DFT results

- Al6S2OSe6 in Imm2: DFT-PBEsol mixing enthalpy with respect to Imm2 Al2SSe2 and Imm2 Al2OSe2 0.907 meV atom⁻¹, hole eff. mass (directional harmonic avg.) 1.984 m₀